First-principles data

Compound  Space group  Functional  Result  observed
tetragonal CoIrGe$_{4}$  P4/mmm, tetragonal  r²SCAN  free-carrier plasma energy without interband screening 5.17 eV; smallest eigenvalue of the unscreened plasma frequency tensor 4.65 eV; lowest bulk plasmon energy 20.04 eV; plasmonic quality factor −ε$_{1}$/ε$_{2}$ at 633 nm 0.20; solar energy absorption of an opaque layer 39 %; visible transmittance T$_{vis}$ at a film thickness of 10 nm 28 %  -
Mg2In6Ga  C2/m  r²SCAN  free-carrier plasma energy without interband screening 7.41 eV; smallest eigenvalue of the unscreened plasma frequency tensor 7.00 eV; lowest bulk plasmon energy 11.47 eV; plasmonic quality factor −ε$_{1}$/ε$_{2}$ at 633 nm 1.8; solar energy absorption of an opaque layer 13 %; visible transmittance T$_{vis}$ at a film thickness of 10 nm 14 %  -
orthorhombic BaAu$_{3}$  Pmmm, orthorhombic  r²SCAN  free-carrier plasma energy without interband screening 4.74 eV; smallest eigenvalue of the unscreened plasma frequency tensor 2.95 eV; lowest bulk plasmon energy 9.06 eV; plasmonic quality factor −ε$_{1}$/ε$_{2}$ at 633 nm 0.14; solar energy absorption of an opaque layer 52 %; visible transmittance T$_{vis}$ at a film thickness of 10 nm 38 %  -
tetragonal La$_{2}$Au$_{3}$Zn$_{4}$Ge  P$\bar{4}$m2, tetragonal  r²SCAN  free-carrier plasma energy without interband screening 4.25 eV; smallest eigenvalue of the unscreened plasma frequency tensor 2.39 eV; lowest bulk plasmon energy 12.15 eV; plasmonic quality factor −ε$_{1}$/ε$_{2}$ at 633 nm 0.48; solar energy absorption of an opaque layer 35 %; visible transmittance T$_{vis}$ at a film thickness of 10 nm 27 %  -
orthorhombic Pd$_{3}$InO$_{6}$  Cmmm, orthorhombic  r²SCAN  free-carrier plasma energy without interband screening 2.01 eV; smallest eigenvalue of the unscreened plasma frequency tensor 1.41 eV; lowest bulk plasmon energy 0.87 eV; optical transparency window width ΔE above the plasmon 0.00 eV; solar energy absorption of an opaque layer 65 %; visible transmittance T$_{vis}$ at a film thickness of 10 nm 35 %  -
cubic aluminum  Pm$\bar{3}$n, cubic  r²SCAN  free-carrier plasma energy without interband screening 10.06 eV; lowest bulk plasmon energy 15.90 eV; plasmonic quality factor −ε$_{1}$/ε$_{2}$ at 633 nm 3.2; solar energy absorption of an opaque layer 8 %; visible transmittance T$_{vis}$ at a film thickness of 10 nm 8 %; mean ε2 over 800–2500 nm (interband only, no Drude term) 126  Al (Fm-3m): plasma energy = 14.76 eV (Drude parameter)
Y4Mg3  I4/mmm  r²SCAN  free-carrier plasma energy without interband screening 2.72 eV; smallest eigenvalue of the unscreened plasma frequency tensor 2.02 eV; lowest bulk plasmon energy 11.50 eV; plasmonic quality factor −ε$_{1}$/ε$_{2}$ at 633 nm 0.09; solar energy absorption of an opaque layer 40 %; visible transmittance T$_{vis}$ at a film thickness of 10 nm 24 %  -
SrAg6Au6  Immm  r²SCAN  free-carrier plasma energy without interband screening 5.67 eV; smallest eigenvalue of the unscreened plasma frequency tensor 5.43 eV; plasmonic quality factor −ε$_{1}$/ε$_{2}$ at 633 nm 1.8; solar energy absorption of an opaque layer 25 %; visible transmittance T$_{vis}$ at a film thickness of 10 nm 46 %; hyperbolic bandwidth 0.00 eV  -
tetragonal Mg$_{2}$Ag$_{6}$Ga  P4$_{2}$/mnm, tetragonal  r²SCAN  free-carrier plasma energy without interband screening 6.38 eV; smallest eigenvalue of the unscreened plasma frequency tensor 5.93 eV; lowest bulk plasmon energy 8.07 eV; plasmonic quality factor −ε$_{1}$/ε$_{2}$ at 633 nm 1.3; solar energy absorption of an opaque layer 21 %; visible transmittance T$_{vis}$ at a film thickness of 10 nm 30 %  -
tetragonal Li$_{4}$AgGaAl$_{2}$  P$\bar{4}$m2, tetragonal  r²SCAN  free-carrier plasma energy without interband screening 5.85 eV; smallest eigenvalue of the unscreened plasma frequency tensor 5.57 eV; lowest bulk plasmon energy 12.04 eV; solar energy absorption of an opaque layer 38 %; visible transmittance T$_{vis}$ at a film thickness of 10 nm 39 %; hyperbolic bandwidth 0.00 eV  -
MgCuSi  C2/m  r²SCAN  free-carrier plasma energy without interband screening 5.68 eV; smallest eigenvalue of the unscreened plasma frequency tensor 5.00 eV; lowest bulk plasmon energy 15.94 eV; solar energy absorption of an opaque layer 41 %; visible transmittance T$_{vis}$ at a film thickness of 10 nm 22 %; hyperbolic bandwidth 0.00 eV  -
tetragonal MgRu$_{2}$B$_{2}$  P4/mbm, tetragonal  r²SCAN  free-carrier plasma energy without interband screening 3.18 eV; smallest eigenvalue of the unscreened plasma frequency tensor 2.65 eV; lowest bulk plasmon energy 15.89 eV; solar energy absorption of an opaque layer 47 %; visible transmittance T$_{vis}$ at a film thickness of 10 nm 30 %; hyperbolic bandwidth 0.21 eV  -
tetragonal LaNiPdSnSb  P4/nmm, tetragonal  r²SCAN  free-carrier plasma energy without interband screening 4.39 eV; smallest eigenvalue of the unscreened plasma frequency tensor 3.85 eV; lowest bulk plasmon energy 14.30 eV; solar energy absorption of an opaque layer 47 %; visible transmittance T$_{vis}$ at a film thickness of 10 nm 34 %; hyperbolic bandwidth 0.00 eV  -
orthorhombic SmPtSn  Pnma, orthorhombic  r²SCAN  free-carrier plasma energy without interband screening 3.62 eV; smallest eigenvalue of the unscreened plasma frequency tensor 2.95 eV; lowest bulk plasmon energy 13.80 eV; plasmonic quality factor −ε$_{1}$/ε$_{2}$ at 633 nm 0.02; solar energy absorption of an opaque layer 49 %; visible transmittance T$_{vis}$ at a film thickness of 10 nm 36 %  -
BaSr2Pd2  Cmc21  r2SCAN+rVV10  free-carrier plasma energy without interband screening 1.98 eV; smallest eigenvalue of the unscreened plasma frequency tensor 1.35 eV; lowest bulk plasmon energy 6.94 eV; plasmonic quality factor −ε$_{1}$/ε$_{2}$ at 633 nm 0.22; solar energy absorption of an opaque layer 48 %; visible transmittance T$_{vis}$ at a film thickness of 10 nm 42 %  -
tetragonal VFe$_{2}$Co  P4/mmm, tetragonal  r²SCAN  free-carrier plasma energy without interband screening 4.86 eV; smallest eigenvalue of the unscreened plasma frequency tensor 4.30 eV; lowest bulk plasmon energy 15.73 eV; solar energy absorption of an opaque layer 43 %; visible transmittance T$_{vis}$ at a film thickness of 10 nm 18 %; hyperbolic bandwidth 0.00 eV  -
orthorhombic La$_{2}$Co$_{3}$  Cmce, orthorhombic  r²SCAN  free-carrier plasma energy without interband screening 2.22 eV; smallest eigenvalue of the unscreened plasma frequency tensor 1.29 eV; lowest bulk plasmon energy 9.96 eV; solar energy absorption of an opaque layer 42 %; visible transmittance T$_{vis}$ at a film thickness of 10 nm 17 %; hyperbolic bandwidth 0.00 eV  -
Y2SnSi2  P4/mbm  r²SCAN  free-carrier plasma energy without interband screening 3.47 eV; smallest eigenvalue of the unscreened plasma frequency tensor 3.18 eV; lowest bulk plasmon energy 14.81 eV; plasmonic quality factor −ε$_{1}$/ε$_{2}$ at 633 nm 0.16; solar energy absorption of an opaque layer 40 %; visible transmittance T$_{vis}$ at a film thickness of 10 nm 22 %  -
cubic YTaRu$_{2}$  Fm$\bar{3}$m, cubic  r²SCAN  free-carrier plasma energy without interband screening 2.69 eV; lowest bulk plasmon energy 13.73 eV; plasmonic quality factor −ε$_{1}$/ε$_{2}$ at 633 nm 0.01; solar energy absorption of an opaque layer 42 %; visible transmittance T$_{vis}$ at a film thickness of 10 nm 24 %; mean ε2 over 800–2500 nm (interband only, no Drude term) 50  -
tetragonal Sr$_{2}$ScIr$_{4}$Sn$_{3}$  P$\bar{4}$m2, tetragonal  r²SCAN  free-carrier plasma energy without interband screening 3.14 eV; smallest eigenvalue of the unscreened plasma frequency tensor 2.51 eV; lowest bulk plasmon energy 13.67 eV; solar energy absorption of an opaque layer 48 %; visible transmittance T$_{vis}$ at a film thickness of 10 nm 32 %; hyperbolic bandwidth 0.00 eV  -
orthorhombic SrMg$_{5}$Pd$_{2}$  Immm, orthorhombic  r²SCAN  free-carrier plasma energy without interband screening 5.51 eV; smallest eigenvalue of the unscreened plasma frequency tensor 5.15 eV; lowest bulk plasmon energy 8.41 eV; plasmonic quality factor −ε$_{1}$/ε$_{2}$ at 633 nm 2.1; solar energy absorption of an opaque layer 20 %; visible transmittance T$_{vis}$ at a film thickness of 10 nm 44 %  -
orthorhombic BaPdSi$_{2}$  Cmcm, orthorhombic  r²SCAN  free-carrier plasma energy without interband screening 4.38 eV; smallest eigenvalue of the unscreened plasma frequency tensor 2.47 eV; lowest bulk plasmon energy 11.94 eV; plasmonic quality factor −ε$_{1}$/ε$_{2}$ at 633 nm 0.13; solar energy absorption of an opaque layer 46 %; visible transmittance T$_{vis}$ at a film thickness of 10 nm 43 %  -
orthorhombic Sc$_{2}$Rh$_{3}$Pt$_{3}$  Pmmm, orthorhombic  r²SCAN  free-carrier plasma energy without interband screening 5.70 eV; smallest eigenvalue of the unscreened plasma frequency tensor 5.56 eV; lowest bulk plasmon energy 11.59 eV; plasmonic quality factor −ε$_{1}$/ε$_{2}$ at 633 nm 0.39; solar energy absorption of an opaque layer 37 %; visible transmittance T$_{vis}$ at a film thickness of 10 nm 25 %  -
tetragonal LaSc$_{2}$Ga$_{3}$  P4/mmm, tetragonal  r²SCAN  free-carrier plasma energy without interband screening 3.37 eV; smallest eigenvalue of the unscreened plasma frequency tensor 1.99 eV; lowest bulk plasmon energy 13.40 eV; plasmonic quality factor −ε$_{1}$/ε$_{2}$ at 633 nm 0.17; solar energy absorption of an opaque layer 39 %; visible transmittance T$_{vis}$ at a film thickness of 10 nm 21 %  -